First-principles data

Calculations on MeCpH adsorbed on Rh(111) (MeCpH: 1-methylcyclopentadiene) with r2SCAN+rVV10//rev-vdW-DF2 (remark: the same calculation in rev-vdW-DF2 missed its lab check on binding energies; the slab's lower magnetic state isn't used) yield a harmonic free energy of adsorption at 10 Pa (200 °C) of -1.37 eV, a harmonic free energy of adsorption at 10 Pa (300 °C) of -1.08 eV and a harmonic free energy of adsorption at 10 Pa (400 °C) of -0.79 eV.

Calculations on HF adsorbed on the Ir(111) surface with rev-vdW-DF2 (remark: this method missed its lab check on binding energies) yield a harmonic free energy of adsorption at 10 Pa (200 °C) of 0.72 eV, a harmonic free energy of adsorption at 10 Pa (300 °C) of 0.89 eV and a harmonic free energy of adsorption at 10 Pa (400 °C) of 1.07 eV.

Calculations on atomic Br adsorbed on Si-terminated C54-TiSi2(111) with optB88-vdW//rev-vdW-DF2 (remark: the same calculation in rev-vdW-DF2 missed its lab check on binding energies) yield a harmonic free energy of adsorption at 10 Pa (200 °C) of -1.87 eV, a harmonic free energy of adsorption at 10 Pa (300 °C) of -1.67 eV and a harmonic free energy of adsorption at 10 Pa (400 °C) of -1.47 eV.

Calculations on CO adsorbed on Mo(111) with optB88-vdW//rev-vdW-DF2 (remark: the same calculation in rev-vdW-DF2 missed its lab check on binding energies) yield a harmonic free energy of adsorption at 10 Pa (200 °C) of -0.75 eV, a harmonic free energy of adsorption at 10 Pa (300 °C) of -0.51 eV and a harmonic free energy of adsorption at 10 Pa (400 °C) of -0.27 eV.